Computed values

Within transition-state theory on rev-vdW-DF2//r²SCAN+rVV10, HfI4 adsorbed on a full inhibitor layer of acetic acid (bound by AcOH + OH* → C2H3O2* + H2O; 3.4 per nm²) on a-SiO2 with a surface OH coverage of 4.1 per nm² (10 Pa gas pressure, 1.45 nm² cell) (remark: not checked against measurements; one patch of a glass that a learned potential made; the slab has a lower form; with estimated vibrations) is found to have a lg θ_eq for molecular adsorption at 250 °C, with no reactions considered of -2.5.

Ag migration by the interstitial mechanism in wurtzite ZnO (space group P63mc) (path: the lowest for long-range travel within one plane, charge +1) was studied in DFT (PBEsol) (remark: a rival form or path lies close; not checked against measurements), where its migration volume (positive if pressure raises the barrier) equals 3.1 Å³, its slope of migration energy vs. tensile biaxial strain in the (001) plane equals -34 meV/% and its change in migration barrier per unit tensile strain, uniaxial stress along [100] equals -9 meV/%.

polar orthorhombic HfO2 (space group 29) with cation-site Mg at 3.12% and compensating O vacancies on 1.56% of the O sublattice (biaxially strained (-1%) (111) film, single Hf31MgO63 SQS, coherent polarization reversal, O-crossing path through Pbcm (cation planes traversed)) was studied in HSE06 on r²SCAN+rVV10 geometries, where its calculated E_gap (at the transition state) equals 5.10 eV.

Within ωB97M-V with measured sublimation enthalpies, the reaction Ru(cod)(CO)3(g) + 2 CH3CH2OH(g) → Ru(s) + 2 CH3CHO(g) + 4 C2H4(g) + 3 CO(g) (cod: 1,5-cyclooctadiene) (remark: this method missed its lab check) is found to have a change in enthalpy on reaction, ΔH, at 298 K of 3.64 eV.

the elementary step H2O2* + iPr-amd* → OOH* + HiPr-amd* over Cu(111) (HiPr-amd: N,N'-diisopropylacetamidine, iPr-amd: N,N'-diisopropylacetamidinate) was studied in optB88-vdW//rev-vdW-DF2 (remark: the same calculation in rev-vdW-DF2 missed its lab check), where its transition-state energy relative to the separately adsorbed reactants equals 0.08 eV.

Germanium on the gallium site in cubic gallium monophosphide (charge state +1, free-carrier scattering neglected, defect concentration 1 × 10²⁰ cm⁻³) was studied in PBEsol (partly with r²SCAN force constants) + T-matrix and Boltzmann transport (remark: the same calculation in r2SCAN missed its lab check on dopants that give free carriers; the defect's scattering is probably a little low), where its avg. phonon-defect relaxation rate 1/τ_def (f = 0.5 THz) equals 0.00066 ns⁻¹, its avg. phonon-defect relaxation rate 1/τ_def (f = 1 THz) equals 0.011 ns⁻¹, its avg. phonon-defect relaxation rate 1/τ_def (f = 1.5 THz) equals 0.061 ns⁻¹, its avg. phonon-defect relaxation rate 1/τ_def (f = 2 THz) equals 0.50 ns⁻¹ and its avg. phonon-defect relaxation rate 1/τ_def (f = 3 THz) equals 11 ns⁻¹.

Within HSE06 on r²SCAN geometries, an additional lead atom in the amorphous InGaZnO4 matrix (charge q = +4, E_F − E_VBM = E_g/2, mean of the per-cell minimum-energy sites) (remark: not checked against measurements; a learned potential made the glass) is found to have an E_sol (ref. free Pb atom) of -3.81 eV.

Within transition-state theory on rev-vdW-DF2//r²SCAN+rVV10, MoCl5 adsorbed on a full inhibitor layer of bis(dimethylamino)dimethylsilane (bound by SiMe2(NMe2)2 + H* → SiC4H12N* + C2H7N; 1.4 per nm²) on OH-covered Cu2O(100) (5.6 bridging OH per nm²), a model for native Cu oxide (1.43 nm² supercell) (remark: not checked against measurements; with estimated vibrations) is found to have an Arrhenius desorption activation energy of the intact molecule at 400 °C of 1.49 eV, a log10[k_des,mol (s⁻¹)] at 250 °C of 2.5, a log10[k_des,mol (s⁻¹)] at 400 °C of 5.7 and a log10[k_des,mol (s⁻¹)] at 550 °C of 7.8.